Computed values

## V_Ga near the SiO$_2$/GaN interface on the polar faces of GaN, 3.3 Å into GaN from interface 1, Ga-polarity (0001) face of GaN touching SiO$_2$, 4 bonds to N
TASK results
remark: one site in one model; the defect moves or rebonds away from this site; not converged with the cell's size; the same calculation in HSE06 missed its lab check
effective correlation energy U (charge +3): 1.57 eV

## bare molybdenum (110) substrate, band of the antisymmetric deformation of CH3 bonded to Al (2 modes per cell) at the reacting site after the step AlMe2(OiPr) → AlMe(OiPr)* + Me*, 1.1 nm² surface cell
rev-vdW-DF2 results
remark: not checked against measurements; the product may have lower forms
infrared intensity (per cell, field normal to the surface): 0.3 km/mol

## anatase TiO$_2$ (I41/amd) containing 1.8×10²¹ cm⁻³ substitutional F on O sites (3.12% site fraction), periodic dopants in charge state q = 0, undoped lattice parameters from r2SCAN
r²SCAN results
remark: not checked against measurements
mean linear lattice strain if the cell were freed: 0.109 %
lattice strain along c if the cell were freed: -0.566 %
lattice strain perpendicular to c if the cell were freed: 0.446 %
linear lattice strain per dopant density: 0.60 Å³
computed change in the band gap from the dopants' lattice strain alone: -0.045 eV

## glassy Hf$_2$Si$_2$O$_5$N$_2$, reaction Hf-O + NH3 → Hf-NH2 + H-O of one molecule with one Hf-O bond, single typical site: bond length 2.03 Å, Hf under attack with 5 O and 1 N neighbors, departing O with 1 Si and 2 Hf neighbors at 84° and 131° to the bond
r²SCAN+rVV10 results
remark: a learned potential made the glass; other bonds change too
zero-point correction to the energy of the molecule beside the bond before it reacts (relative to the free gas and the empty glass): 0.17 eV

## (111) face of TiN with a full O adlayer, one-third H-capped, occupying the positions of the missing next N layer, F atom (in C4HF5, which has no bond to the surface; bonded to C; F-C 1.34 Å) of reacted hexafluorobutadiene (split into C4HF5 (with H from the slab, with no bond to the surface) and HF (with H from the slab, with no bond to the surface)), surface concentration Γ = 1.08 nm⁻²
RPBE ΔSCF on r²SCAN+rVV10 geometries results
remark: not checked against measurements; an idealized termination; other products may be lower; a charge-transfer final state, so the main line may lie higher
core-level F 1s binding-energy shift (relative to F bonded to C in gaseous C4F6, F-C 1.35 Å, after adding the adsorbate-free surface's work function): -2.91 eV

## reaction Ru(cymene)(tmm)* → Ru(cymene)* + tmm* on Ru(0001) precovered with 1.9 tmm per nm², 1.59 nm² cell, cymene: p-cymene, tmm: trimethylenemethane
RPBE//rev-vdW-DF2 results
remark: only an estimate, as no saddle converged
energy of the transition state relative to the gas-phase reactant: 3.89 eV

## Mg diffusion along the coincidence-site-lattice interface between Cu(111) and Al-terminated α-Al$_2$O$_3$(0001), 13:4 coincidence cell, rotation angle 13.9°, Al$_2$O$_3$ strained by -4.2% and -4.2%
RPBE results
remark: the same calculation in r2SCAN missed its lab check; an idealized interface; the cell's two interfaces act on each other across the thin layer
energy of the substitutional Mg above the most stable state of Mg there: 0.04 eV

## gaseous AlCl2(OtBu), name: (tert-butoxo)dichloroaluminium
binary-encounter-Bethe (BEB) theory on G0W0 levels//ωB97X-D3(BJ) results
remark: not checked against measurements
total electron-impact ionization cross section at 12 eV: 0.169 Å²
total electron-impact ionization cross section at 15 eV: 2.27 Å²
total electron-impact ionization cross section at 20 eV: 7.49 Å²
total electron-impact ionization cross section at 30 eV: 14.9 Å²
total electron-impact ionization cross section at 50 eV: 20.9 Å²
total electron-impact ionization cross section at 70 eV: 22.1 Å²

## beta-Ga2O3 (space group C2/m), Tc on Ga's site, charge +2, spin 1, on the Ga site with 6 O at a mean 2.00 Å, about C1 symmetry, nucleus: Ga with 4 O at 1.81 to 1.93 Å, 3.4 Å from the atom with the most spin
PBEsol on HSE06 geometries results
remark: the isotropic part lacks core polarization
isotropic ⁶⁹Ga hyperfine coupling a: 35.6 MHz
axial ⁶⁹Ga hyperfine coupling b (A∥ = a + 2b): 2.62 MHz

## Mg_6 on α-cristobalite SiO$_2$(101) with 4.9 F/nm², lowest-energy isomer identified, without surface reaction
rev-vdW-DF2 results
remark: the same calculation in r2SCAN+rVV10 missed its lab check
binding energy per atom against isolated adatoms (positive if bound): 0.22 eV
energy to detach one atom as an isolated adatom: 0.30 eV
energy per atom relative to the bulk metal: 1.01 eV
binding energy per atom against free atoms (positive if bound): 0.36 eV
energy to split into adsorbed clusters of 4 and 2 atoms: 0.49 eV
energy to split into adsorbed clusters of 3 and 3 atoms: 0.89 eV

## Pd$_2$Al$_3$ (space group P$\bar{3}$m1), Ni2Al3-type (D5₁₃), [10$\bar{1}$0] uniaxial-stress tension
RPBE results
remark: not checked against measurements
engineering tensile strain at the peak stress: 20 %

## unsupported (010) nanosheet comprising 6 cationic layers of orthorhombic Pca21-ZrO$_2$, polar axis c, unpassivated 2×1 cell, 1 Ti replacing Zr in a 54 Å² cell, dopants in the surface layer of cations
r²SCAN+rVV10 results
remark: this method missed its lab check
segregation energy from the film's middle (negative if favorable): -0.496 eV per Ti

## ionization equilibrium [Pt(C$_2$H$_4$NO$_2$)(H$_2$O)$_2$]⁺ ⇌ H⁺ + [Pt(C$_2$H$_4$NO$_2$)(OH)(H$_2$O)] in aqueous media, ligand, in any protonation state: glycinate
ωB97M-V/C-PCM//B3LYP-D4 with no outer waters and a literature proton hydration energy results
remark: the same calculation in ωB97M-V/SMD missed its lab check
pKa at 25 °C: 0.4

## H interstitial in amorphous In-Zn-O (In:Zn = 2:1), 168-atom supercell, sample 2
DD-PBE0 + transition-state theory with r²SCAN prefactors results
remark: a learned potential made the glass; the activation energy is too high, to judge by measurements
log10 of the diffusivity's Arrhenius prefactor in cm²/s (charge +1, 100 to 400 °C): -0.5

## aqueous Si–N cleavage of the Si(OH)$_3$-NHSiF$_3$ cluster model of SiN_x with water as the reactant and H$_3$PO$_4$ as the promoter, explicit solvation by 3 further H2O, 1 mol dm⁻³ etchant, by an associative mechanism
B3LYP-D4/C-PCM results
remark: this method missed its lab check; ωB97M-V's Si-N barriers are far below those from measured etch rates
Gibbs energy rise at 25 °C (between the two points that set ωB97M-V's barrier): 71.5 kJ/mol

## C (space group Fd$\bar{3}$m), Be on a lattice site adjacent to O on a lattice site (Be$_\text{C}$–O$_\text{C}$), charge -1, spin 1/2, about Cs symmetry, nucleus: C with 4 C at 1.53 to 1.55 Å, 2.32 Å from the atom with the most spin, mean of 2 alike
HSE06 results
isotropic ¹³C hyperfine coupling a: 43.5 MHz
axial ¹³C hyperfine coupling b (A∥ = a + 2b): 4.45 MHz
net spin on the atom (in its Voronoi cell): 0.039 electrons
net s spin on the atom (in its PAW sphere): 0.006 electrons
net p spin on the atom (in its PAW sphere): 0.021 electrons

## AlH3(N(CH3)3) adsorbed on Al-terminated D023-ZrAl3(110)
detailed balance with unit sticking on rev-vdW-DF2 results
remark: this method missed its lab check on binding energies; some starts fell apart, so it may be short-lived
log10 of the desorption rate constant in s⁻¹ (200 °C): -0.4
log10 of the desorption rate constant in s⁻¹ (300 °C): 2.7
log10 of the desorption rate constant in s⁻¹ (400 °C): 4.9

## amorphous In-Ga oxide (In:Ga = 3:1), In atom (bonded to 5 O; 3.70 Å from the defect) at an O vacancy (charge +2; the missing O was bonded to 4 In; nearest metals In at 2.1 Å, In at 2.2 Å, In at 2.4 Å, In at 2.6 Å and In at 3.5 Å)
r²SCAN results
remark: not checked against measurements; a learned potential made the glass; the structure isn't a minimum in HSE06; without the cell's charged background, about 0.2 eV higher per unit of positive charge; with the core hole its sign may differ
initial-state In 1s binding-energy shift (relative to its element's mean in the defect-free film): 0.19 eV
initial-state In 1s binding-energy shift (relative to the same atom without the defect): -0.07 eV

## reactant complex of the gas-phase reaction MoCp2 + cyclo[NHSiH2NHSiH2] → MoH(cyclo[NSiH2NHSiH2])Cp2, triplet; second reactant: a molecular model of a silazane ring of two Si; surface modeled: silicon nitride
PW6B95-D3(BJ)//ωB97X-D3(BJ) results
remark: not checked against measurements; a structure keeps a stray imaginary mode
enthalpy at 298 K relative to the separated reactants: -24.3 kJ/mol

## interstitial O near the interface of SiO$_2$ with the polar 4H-SiC faces, (0001) and (000-1), 2.2 Å into the 4H-SiC from interface 2, the C face, (000-1), of 4H-SiC against SiO2, bonded to 3 Si at charge +2, bonded to 1 C + 2 Si at charge -2
HSE06 results
remark: one site in one model; a metastable level; involves a charge that breaks a bond of the interface's own; this method missed its lab check; includes rebonding
vertical level above valence band of 4H-SiC (charge -1 to 0): 0.46 eV
relaxation energy after the vertical transition (charge -1 to 0): 2.52 eV
mass-weighted displacement ΔQ between the charge states (0/-1): 14.8 amu^½ Å

## bilayer of SnSSe (S-Sn-Se from the bottom) on SnSSe (Se-Sn-S from the bottom) midway between AcB CbA and AcB AcB stacking, anion positions in capital letters, lowest atomic plane first
r²SCAN+rVV10 results
remark: not checked against measurements
energy relative to AcB CbA stacking: 10.92 meV per unit cell
interlayer spacing between the facing atomic planes: 3.173 Å

## bare, unpassivated (100) MgO, C atom (in C4F5; bonded to 2 C and F; C-C 1.33 to 1.40 Å, C-F 1.44 Å) of reacted hexafluorobutadiene (split into C4F5 (on Mg and O) and F (on Mg)), surface concentration Γ = 0.71 nm⁻²
PBEsol ΔSCF on r²SCAN+rVV10 geometries results
remark: its lab check passed, but had no case like this; other products may be lower
core-level C 1s binding energy (from the vacuum level of the adsorbate-free surface, calibrated to one measured line): 291.70 eV

## hexagonal GaN, Fe on the Ga site adjacent to Sc on the Ga site (Fe$_\text{Ga}$–Sc$_\text{Ga}$), charge +1, spin 2, about C1 symmetry, nucleus: Ga with 4 N at 1.92 to 1.97 Å, 3.24 Å from the atom with the most spin
DD-PBE0 on HSE06 geometries results
remark: the isotropic part lacks core polarization
isotropic ⁶⁹Ga hyperfine coupling a: 15.5 MHz
axial ⁶⁹Ga hyperfine coupling b (A∥ = a + 2b): 1.79 MHz

## AlN (0001) face with adsorbed fluorine (F/top-layer Al atomic ratio = 0.75), surface Al atom (bonded to F and 3 N; 1.7 Å below the adsorbate-free surface's top heavy atom; one of 3 alike) beside intact adsorbed acetylacetone (enol), surface concentration Γ = 1.00 nm⁻²
PBEsol ΔSCF on r²SCAN+rVV10 geometries results
remark: its lab check passed, but had no case like this; the slab has an unscreened polarization field; the slab's own field lowers the top's lines by roughly 0.55 eV against the substrate's; a bond of the surface opens
core-level Al 2p3/2 binding-energy shift (relative to the substrate's own line): -0.40 eV

## reaction Ir(cod)(Cp)* → Ir(cyclo[CCHCHCHCH])(cod)* + H* on Ir(211) precovered with 1.6 (Cp) per nm², 1.82 nm² cell, cod: 1,5-cyclooctadiene
harmonic transition-state theory on RPBE//rev-vdW-DF2 results
remark: the barrier may be far too high, as the path may not begin at the reactant's lowest pose; any barrier to entering the layer is left out; may be too fast, as any rise to the separated fragments isn't counted
log10 of the reaction probability per collision from the gas (300 °C, if the layer doesn't block it): -15.3

## ZrO$_2$ (polar orthorhombic, No. 29) doped with Si and Ti on 3.12% and 3.12% of the cation sites respectively, fully relaxed, one Zr$_{30}$SiTiO$_{64}$ special quasirandom structure (SQS), single-domain, x_1 along the long axis and x_3 along P, with P referenced to fluorite
r²SCAN+rVV10 results
remark: not checked against measurements; the polar phase is strongly distorted; functionals disagree widely
piezoelectric constant d33: -5.0 pm/V
piezoelectric constant d33,f of a clamped film (along c): -5.95 pm/V

## wurtzite Al$_{0.75}$Y$_{0.25}$N(0001) capacitor with B-terminated ZrB$_2$(0001) electrodes under short-circuit boundary conditions, monodomain layer 8 cation planes thick, lower-fraction cation ordered into zigzag chains, abrupt junctions, ZrB$_2$ (AlB$_2$ prototype) strained to be commensurate with the layer
RPBE on r²SCAN+rVV10 geometries results
remark: the same calculation in r2SCAN+rVV10 missed its lab check; the electrode is strained by up to 5.6%; includes any change in the interface's bonding
change in the electron barrier on polarization switching (pointing away from the electrode minus toward it): -0.98 eV

## the reaction Si2H6* → SiH3SiH2* + H* on Si-terminated tetragonal WSi2(112) precovered with 16.9 F per nm², 1.24 nm² cell
rev-vdW-DF2 results
remark: not checked against measurements; the surface itself rearranges; the layer rearranges into a lower form than its reference; the layer has a lower arrangement that the search missed; may include a further rebuilding of the surface
reaction energy (each species adsorbed separately): 0.40 eV

## gas-phase ion-pair formation e⁻ + Mo(CO)(NH3) → Mo(NH3)⁻ (as loosely held pieces) + CO⁺ + e⁻
PBE0-D3(BJ)//ωB97X-D3(BJ) results
remark: not checked against measurements
thermochemical threshold energy at 0 K: 15.14 eV

## interfacial Zr at coincident Cu(001)/TiN(001), area per solute 0.83 nm², supercell with 13:9 surface cells, rotation angle 33.7°, in-plane strains in TiN of 1.5% and 1.5%
r²SCAN results
remark: not checked against measurements; an idealized interface, with no sites tried inside the TiN
free-surface segregation energy from a substitutional site in bulk Cu (negative if bound) (solute on the TiN fracture surface): 2.03 eV

## P42/nmc-phase HfO$_2$ whose cation sites are 6.25% La and whose O sites are 1.56% vacant, the vacancies compensating the dopant, film constrained in plane to the (111) net of the polar phase, biaxially strained by +3%, own lowest-energy orientation, alloy modeled by one Hf$_{30}$La$_2$O$_{63}$ SQS
PBEsol results
remark: the same calculation in r2SCAN+rVV10 missed its lab check; the tetragonal cell is distorted, and is tetragonal only on average; linear only in small fields
mean static permittivity (at fixed strain): 33.0
static permittivity normal to the film (at fixed strain, with its fourfold axis at about 55° to the film's normal): 23.5
lowest principal static permittivity (at fixed strain): 21.0
middle principal static permittivity (at fixed strain): 25.4
highest principal static permittivity (at fixed strain): 52.6

## In-Zn-O in the amorphous phase (In:Zn at. ratio 1:1), In atom (bonded to 5 O; 2.69 Å from the defect) at interstitial H (charge +1; as a hydroxyl; nearest metals In at 2.6 Å, In at 2.7 Å, In at 2.8 Å, Zn at 3.0 Å and In at 3.1 Å)
r²SCAN results
remark: not checked against measurements; a learned potential made the glass; without the cell's charged background, about 0.2 eV higher per unit of positive charge; with the core hole its sign may differ
initial-state In 1s binding-energy shift (relative to its element's mean in the defect-free film): -0.07 eV
initial-state In 1s binding-energy shift (relative to the same atom without the defect): 0.17 eV